When GaFeNi2 (orthorhombic martensite) is measured, the saturation moment per atom is 0.792 μB (5 K). r2SCAN gives austenitic GaFeNi2 a total magnetic moment per atom of 0.94 μB per atom. As measured, BaUO4 (orthorhombic, Pbcm) has a density of 7.56 g/cm³ (298 K). r²SCAN+rVV10 gives BaUO4 (R-3m) a density of 8.21 g cm⁻³, a decomposition energy ΔEd (compound minus competing phases) of 64 meV atom⁻¹ and a cohesive energy per atom of 6.69 eV per atom. r²SCAN+D4 gives tetragonal Bi2O2ICl (P4mm) (remark: or more) a largest principal effective mass of holes of 50 m_0. r²SCAN, at 300 K with vibrations predicts that orthorhombic Cu2Si3P5 (Imm2) has a vibrationally corrected r²SCAN volume at room temperature of 17.88 Å³/atom. r²SCAN+rVV10 gives tetragonal CaLiAs (P4/nmm) a density of 3.29 g cm⁻³, a decomposition energy ΔEd (compound minus competing phases) of 19 meV atom⁻¹ and a cohesive energy per atom of 3.52 eV per atom. r2SCAN gives tetragonal Nb3NaO4 (P-4m2) an E_form of -1.77 eV per atom. PBEsol gives Zr2Ni2In (P4/mbm) an E_form of -0.55 eV per atom. r²SCAN+rVV10 gives cubic ScAgCs2Cl6 (Fm-3m) a calculated electronic band gap of 3.58 eV. r2SCAN predicts that monoclinic GaMgCa2N3 (Cm) (gap: HSE06, wavelength: 589, thickness: 500) has a calculated Kane energy at the minimum direct band gap of 2.01 eV. a calculation of effective masses (r²SCAN on HSE06's structure, without spin-orbit coupling) predicts that HgSc2O4 (Fd-3m) has a minimum eigenvalue of the hole effective-mass tensor of 1.51 m_0, a largest principal effective mass of holes of 1.51 m_0, an energy separation between the highest and second-highest valence bands at the VBM k-point of 0.00 eV, a minimum energy separation to the next conduction band for states near the CBM of 2.19 eV, a smallest separation ΔE_min to the next band for near-edge hole states of 0.00 eV and a magnitude of the exchange splitting of the conduction band edge of 0.00 eV. PBEsol predicts that cubic Sn3AgP4 (Pm-3m) has a total magnetic moment per atom of 0.00 μB per atom. an independent-particle absorption spectrum (r²SCAN+rVV10, shifted to HSE06's gap) gives monoclinic Ag3CsTe2 (C2/m) a Δn at 589 nm of 0.400, a RI at 589 nm of 3.17 and a calculated absorption onset offset E_onset − Eg of 0.25 eV. r2SCAN predicts that Ti5C2N3 (R-3m) has a density of 5.21 g cm⁻³, a decomposition energy ΔEd (compound minus competing phases) of 6 meV atom⁻¹, a cohesive energy per atom of 6.89 eV per atom and a density of states at the Fermi level of 0.34 per eV per atom. r2SCAN gives tetragonal Ga3Os (P42/mnm) a total magnetic moment per atom of 0.00 μB per atom. r2SCAN predicts that orthorhombic BeNaN (Cmce) has a density of 2.36 g cm⁻³, a decomposition energy ΔEd (compound minus competing phases) of -46 meV atom⁻¹ and a cohesive energy per atom of 3.97 eV per atom. r²SCAN+rVV10 gives tetragonal CdRb2Br4 (I4/mmm) a maximum phonon frequency ω_max at the Gamma point (no NAC) of 180 cm^-1, a dominant Raman peak position (120–400 cm⁻¹ window) of 133 cm^-1, a differential Raman cross-section per unit volume of the most intense peak between 120 and 400 cm⁻¹ of 141.2 10⁻⁹ per cm and steradian, a total Raman efficiency S_tot in the 120–400 cm⁻¹ window without LO lines of 141.2 10⁻⁹ per cm and steradian and a Raman area ratio A_peak/A_total (strongest peak within 120–400 cm⁻¹ over full spectrum) of 98 %.